Calculated properties

| crystal | space group | functional | ħω_p [eV] | rms electron group velocity at EF [×10⁵ m/s] | product of electrical resistivity ρ and carrier mean free path λ [×10⁻¹⁶ Ω m²] | minimum plasma frequency [eV] | Drude plasma energy (maximum over directions) [eV] | ρλ along the most favorable axis [×10⁻¹⁶ Ω m²] |
|---|---|---|---|---|---|---|---|---|
| tetragonal Sc2Y2Si2C | #139 | r2SCAN | 1.16 | 4.52 | 181 | 0.92 | 1.53 | 115 |
| hexagonal Sn3ZnRu2Mg3 | #189 | r2SCAN | 3.65 | 5.66 | 22.5 | 3.35 | 4.17 | 18.5 |
| SrCa2Cu | Cmcm | r2SCAN | 3.39 | 4.13 | 19.0 | 2.96 | 3.82 | 15.2 |
| orthorhombic Ga5Zn2Sc5 | #71 | r2SCAN | 2.22 | 2.87 | 31.1 | 2.14 | 2.36 | 27.5 |